PET-OMAD-S (machine-learned potential) run on InAl7N5AsP2 (Pm, monoclinic) finished: volume = 14.4 Å³ per atom